Simulation summary

formula & symmetry & system & theory & remark & result \\
\hline
Ni2AlP & P21/c & (010) surface, 13.6 Å film & r2SCAN+rVV10 & doubtful: it includes the strain energy of another functional's geometry & E$_{surf}$ 1.81 J/m^2 \\
(010) Co$_7$Ga$_3$ surface & C2/m & film thickness 4.0 Å & DFT (PBEsol) & - & vacuum work function 4.82 eV \\
Mg3Nb6O11 & P-3m1 & Ba substituting for Mg (6-fold site), 1 in 6 & r2SCAN+D3(BJ)-ATM & - & substitution energy E$_{sub}$ 2.98 eV \\
KAgZrF$_6$ & P312 & neutral H interstitial (H$_{\mathrm{i}}$), supercell size: 27 atoms & r2SCAN meta-GGA & - & computed largest energy gap near the Fermi level 3.268 eV; computed E$_{LUMO}$ − E$_{HOMO}$ 0.648 eV \\